First-principles data

HfSnS₂Te₂ (P2/m) | rev-vdW-DF2 | formation energy: -0.70 eV/atom
Cs₃AgO (P6₃/mmc) | SevenNet-l3i5+D3(BJ) (machine-learned potential) | formation energy: -0.59 eV/atom
TeI₄ (P-1), neutral missing iodine atom (site 3 of 4), 30-atom simulation cell | B3LYP | net spin moment of the cell: 1 μB | largest spin moment on one atom: 0.337 μB
Pr₂SOTe (F222) | DFT (PBEsol) | magnetic moment: 0.80 μB/atom
GaAl₃AsPSb₂ (Cm) | DFT (r2SCAN) | theoretical band gap: 0.86 eV
(0001) Li₂NiO₂ surface (P-3m1), thickness t = 14.8 Å | LDA+U+SOC | magnetic moment: 0.40 μB/atom
BaCuAs (I4₁md), arsenic-site antimony, 1/10 substitution | hybrid DFT (HSE06) | theoretical widest gap near the Fermi level: 0.706 eV | theoretical gap between filled and empty levels: 0.706 eV
Nb₂CuZn₃ (P6₃/mmc) | DFT (PBEsol) | lowest optical phonon at the zone centre (negative if imaginary): 94.46 cm⁻¹